First-principles data

Formula	Case	Method	Remark	Initial-state In 1s binding-energy shift (relative to its element's mean in the defect-free film) [eV]	Initial-state In 1s binding-energy shift (relative to the same atom without the defect) [eV]
melt-quenched amorphous InGaZnO4 (quench rate 3 K/ps)	In atom (bonded to 4 O and 1 H; to 6 O without the defect; 1.80 Å from the defect) at interstitial H (charge -1; as H on metal; nearest metals Zn at 1.7 Å, In at 1.8 Å, In at 2.8 Å, Ga at 3.3 Å and Zn at 3.5 Å)	r²SCAN	not checked against measurements; a learned potential made the glass; usually not the lowest form at this charge; without the cell's charged background, about 0.2 eV higher per unit of positive charge; with the core hole its sign may differ	0.43	-0.11